compound & symmetry & system & theory & remark & result \\
\hline
HfSiO$_{4}$ & I4$_{1}$/amd, No. 141 & K-for-Hf substitution (K$_{Hf}$) & r2SCAN meta-GGA & - & minimum K–O interatomic distance in charge state +1 2.25 Å; K off-site displacement, q = +1 0.16 Å; minimum K–O interatomic distance in charge state -2 2.31 Å; K off-site displacement, q = -2 0.02 Å; minimum K–O interatomic distance in charge state -3 2.32 Å; K off-site displacement, q = -3 0.01 Å \\
Zn$_{2}$SnO$_{4}$ & P4$_{1}$22, No. 91 & K-for-Sn substitution (K$_{Sn}$) & DD-RSH-CAM & this charge state isn't settled & minimum K–O interatomic distance in charge state -1 2.36 Å; K off-site displacement, q = -1 0.22 Å; minimum K–O interatomic distance in charge state -2 2.36 Å; K off-site displacement, q = -2 0.19 Å; minimum K–O interatomic distance in charge state -3 2.40 Å; K off-site displacement, q = -3 0.14 Å \\
cubic Sc$_{2}$O$_{3}$ & - & K-for-Sc substitution (K$_{Sc}$), Wyckoff 8a site, 6-fold coordinated by O, mean neighbour distance 2.12 Å & r2SCAN meta-GGA & - & minimum K–O interatomic distance in charge state -1 2.43 Å; K off-site displacement, q = -1 0.09 Å \\